Simulation summary

Compound, Case, Theory, Remark, Minimum Sr–O bond length [Å], max. Sr-O bond distance [Å]
"hydroxylated tetragonal SrTiO3(001), SrO-ended, with 3.3 OH that bridge two Sr and 3.3 lattice OH per nm²", surface Sr atom (bonded to 8 O; 1.6 Å below the surface's top heavy atom; one of 8 alike), r²SCAN+rVV10, "the real surface's full reconstruction is left out; the surface is metastable, as it has a lower form", 2.54, 2.93